Calculated properties

At the DFT-r2SCAN level, BaAgAsO4 [No. 112] (at the lattice parameters of BaAgPO4) shows a median ħω of optical transitions of 9.727 eV.

According to BEEF-vdW, Ti2Cl3Br3 [No. 38] has a median ħω of optical transitions of 2.593 eV.

At the WC level, rhombohedral AgBiSe2 [No. 166] (under 3 GPa) shows a median ħω of optical transitions of 2.202 eV.

At the GW (G0W0@r²SCAN) level, antifluorite K2ReCl6 (remark: not the ground state) shows a median ħω of optical transitions of 11.54 eV.